DFT results

With r2SCAN+rVV10, we obtain for BeP2O6 (C2/m, #12) a magnetic moment of 0.00 Bohr magnetons per atom.
With PBEsol, we obtain for Al7Zr18N12 (Pmma, #51) a magnetic moment of 0.00 Bohr magnetons per atom.
With r2SCAN, we obtain for K4TlVMo2O12 (P-3) a magnetic moment of 0.00 Bohr magnetons per atom.
With r2SCAN+rVV10, we obtain for TlBa4Ti2Ta3O16 (P4/mmm, #123) a magnetic moment of 0.00 Bohr magnetons per atom.
With r2SCAN+rVV10, we obtain for MgIn5 (I4/mcm) a magnetic moment of 0.00 Bohr magnetons per atom.
With rev-vdW-DF2, we obtain for monoclinic GeAs a magnetic moment of 0.00 Bohr magnetons per atom.
Calculations on Ba2LaReO6 (C2/m, #12) with r2SCAN yield a magnetic moment of 0.00 Bohr magnetons per atom.
With HSE06+D3, we obtain for InNHF (Pca21) a magnetic moment of 0.00 Bohr magnetons per atom.
Calculations on Sc(SH)S (R3m, #160) with r2SCAN yield a magnetic moment of 0.00 Bohr magnetons per atom.
Calculations on K3Ba2TaO6 (C2/m) with r2SCAN+rVV10 yield a magnetic moment of 0.00 Bohr magnetons per atom.
Calculations on La2PdGa (Amm2) with r2SCAN yield a magnetic moment of 0.00 Bohr magnetons per atom.
With r2SCAN+rVV10, we obtain for α-LiSiON a magnetic moment of 0.00 Bohr magnetons per atom.
With HSE06, we obtain for CsCuThSe3 (Cmcm) a magnetic moment of 0.00 Bohr magnetons per atom.
With r2SCANh, we obtain for MgUZr22O24N16 (Pm, #6) a magnetic moment of 0.00 Bohr magnetons per atom.
With r2SCAN+rVV10, we obtain for Cs2Ba2SrO4 (P-3m1) a magnetic moment of 0.00 Bohr magnetons per atom.
Calculations on Lu2C (P42/mnm) with r2SCAN+D4 yield a magnetic moment of 0.00 Bohr magnetons per atom.
Calculations on Na2GeO3 (Cmc21) with r2SCAN+rVV10 yield a magnetic moment of 0.00 Bohr magnetons per atom.
Calculations on Hf2Os4AlSb (P4/mmm) with r2SCAN yield a magnetic moment of 0.00 Bohr magnetons per atom.
With r2SCAN, we obtain for CoCuGa2Ge (P3m1, #156) a magnetic moment of 0.00 Bohr magnetons per atom.
With HSE06, we obtain for PbTi3O7 (P21/m) a magnetic moment of 0.00 Bohr magnetons per atom.
Calculations on Mo4AgB4Sb (I-42m) with r2SCAN yield a magnetic moment of 0.00 Bohr magnetons per atom.
Calculations on ordered Hf0.5Ti0.5O2 (P-1, #2) with HSE06 yield a magnetic moment of 0.00 Bohr magnetons per atom.
Calculations on Pr2SeS2 (I-42d, #122) with r2SCAN+rVV10 (remark: 4f moments left out) yield a magnetic moment of 0.00 Bohr magnetons per atom.
Calculations on Co3NiAs8 (Cm) with r2SCAN yield a magnetic moment of 0.00 Bohr magnetons per atom.
Calculations on NaCaLa4Pt6As6 (P-3m1, #164) with r2SCAN yield a magnetic moment of 0.00 Bohr magnetons per atom.
Calculations on LiMn6Si6 (P6/mmm) with r2SCAN yield a magnetic moment of 1.04 Bohr magnetons per atom.
With HSE06+D3, we obtain for Lu2MgAl4Te4S6 (P-3m1, #164) a magnetic moment of 0.00 Bohr magnetons per atom.
Calculations on Ni3RhSe8 (R-3, #148) with r2SCAN (remark: the magnetic order is undecided) yield a magnetic moment of 0.08 Bohr magnetons per atom.
With HSE06, we obtain for perovskite KTaO3 a magnetic moment of 0.00 Bohr magnetons per atom.
With r2SCAN, we obtain for Y2NiRhBi2 (P-4m2, #115) a magnetic moment of 0.00 Bohr magnetons per atom.
Calculations on MgGeV2O8 (C2/m, #12) with HSE06 yield a magnetic moment of 0.00 Bohr magnetons per atom.
Calculations on Sr2TiSnN4 (I-4, #82) with r2SCAN yield a magnetic moment of 0.00 Bohr magnetons per atom.